{"formula": "the aqueous cleavage of the Si-O bond of SiF3-OSi(OH)3 (a cluster model of SiO2) by NH2O⁻", "case": "3 further explicit waters, etchant at 1 mol/L, associative path", "xc": "PBE0-D3(BJ)/SMD//B3LYP-D4", "remark": "this method missed its lab check", "Gibbs energy barrier at 25 °C (largest rise from the reactants or any minimum reached first, even off the path) [kJ/mol]": 59.7, "log10 of the Eyring rate per bond in s⁻¹ (25 °C, 1 mol/L of etchant)": 2.3}
{"formula": "otherwise H-passivated GaN(0001) slab with the 2×2 N-adatom structure", "case": "reaction Cl* + H* → HCl(g) (recombinative desorption) at an adatom and the nearest rest atom (N-H and Ga-Cl), periodic surface cell, 1.05 nm²", "xc": "RPBE//r2SCAN+rVV10", "remark": "r2SCAN+rVV10 missed its lab check on barriers; no saddle was found", "activation barrier [eV]": 3.74}
{"formula": "gas-phase dissociative ionization e⁻ + InMe2(CH2tBu) → InMe2 + CH2tBu⁺ (rearranged) + 2 e⁻", "xc": "r2SCAN-D4//ωB97X-D3(BJ)", "remark": "not checked against measurements", "thermochemical threshold energy at 0 K [eV]": 8.78}
{"formula": "silicon-I", "case": "Mn(i) center", "xc": "r²SCAN", "distance from the Mn atom to its nearest neighbour, Si (charge +2) [Å]": 2.43, "distance from the Mn atom to its nearest neighbour, Si (charge +1) [Å]": 2.40, "distance from the Mn atom to its nearest neighbour, Si (charge 0) [Å]": 2.37}
{"formula": "w-aluminum nitride", "case": "Cl(N) center, q = +2, n_def = 1 × 10²⁰ cm⁻³, no scattering by free carriers", "xc": "r2SCAN + T-matrix and Boltzmann transport", "remark": "this method missed its lab check on dopants that give free carriers; the defect's scattering is probably a little low", "mean phonon-defect scattering rate from the force-constant change alone (2 THz) [ns⁻¹]": 0.18, "mean phonon-defect scattering rate from the force-constant change alone (3 THz) [ns⁻¹]": 1.2, "mean phonon-defect scattering rate from the force-constant change alone (4 THz) [ns⁻¹]": 5.6, "mean phonon-defect scattering rate from the force-constant change alone (6 THz) [ns⁻¹]": 94, "mean phonon-defect scattering rate from the force-constant change alone (8 THz) [ns⁻¹]": 130, "mean phonon-defect scattering rate from the force-constant change alone (12 THz) [ns⁻¹]": 120}
{"formula": "dissociative electron ionization of gaseous Fe(allyl) to the allyl cation, a neutral iron atom and 2 electrons", "xc": "B2GP-PLYP-D3(BJ)//ωB97X-D3(BJ)", "remark": "not checked against measurements; a ground state's spin is unsure", "thermochemical threshold energy at 0 K [eV]": 9.09}
{"formula": "surface reaction SiHOC(CH3)(CHC(CH3)(O))(ads) → SiOC(CH3)(CHC(CH3)(O))(ads) + H(ads) on IrSi(011) with Si termination (b < a < c setting)", "xc": "rev-vdW-DF2", "Si-H distance in the transition state (breaking bond) [Å]": 2.05, "magnitude of the transition state's imaginary frequency (rigid slab) [cm-1]": 271, "net Bader charge on the adsorbate in the transition state [e]": -0.56, "zero-point correction to the forward barrier [eV]": -0.08}
{"formula": "Hf-site Y in O-enriched Mo(110)/m-HfO2(010)/Mo(110) (+5.6 O/nm²)", "case": "in m-HfO2, 3.0 Å from the outermost atomic plane of the electrode at interface 1, coordinated by 7 O, 9.4×10¹³ cm⁻²", "xc": "HSE", "remark": "one site in one model; includes another atom's leaving its site; another form of the defect shifts it differently; only its sign was checked against measurements", "shift of the electron barrier (positive if the effective work function rises) [eV]": 0.04}
{"formula": "bimolecular gas-phase exchange PtCl2(CO)2 + AlH(CH3)2 → PtHCl(CO)2 + Al(CH3)2Cl", "xc": "r2SCAN-D4//ωB97X-D3(BJ)", "remark": "not checked against measurements", "reaction enthalpy at 298 K [kJ/mol]": -145.9}
{"formula": "alpha-quartz silica", "case": "P(Si)-P(Si) complex, charge +1, spin 1/2, about C1 symmetry, nucleus: O with 2 P at 1.50 to 1.93 Å, 1.93 Å from the atom with the most spin", "xc": "HSE", "remark": "this charge is never the stable one", "principal ¹⁷O hyperfine value (smallest in size) [MHz]": -182, "principal ¹⁷O hyperfine value (middle in size) [MHz]": -183, "principal ¹⁷O hyperfine value (largest in size) [MHz]": -256, "core-polarization part of the isotropic ¹⁷O hyperfine coupling [MHz]": 17.2}
{"formula": "gaseous ZnMe(NHMe2)", "case": "name: (dimethylamine)(methyl)zinc", "xc": "ωB97M-V//ωB97X-D3(BJ)", "remark": "not checked against measurements", "adiabatic ionization energy [eV]": 4.74}
{"formula": "RP-structured Ba3Zr2O7", "case": "(001) film at +2% biaxial strain, space group Cmcm, the ideal Ruddlesden-Popper cell's axes a ≤ b, single domain at 0 K and fixed strain", "xc": "GGA-PBEsol", "remark": "not checked against measurements", "mean static permittivity": 90.9, "static permittivity normal to the film": 22.8, "static permittivity along a": 125, "static permittivity along b": 125, "static permittivity along c": 22.8}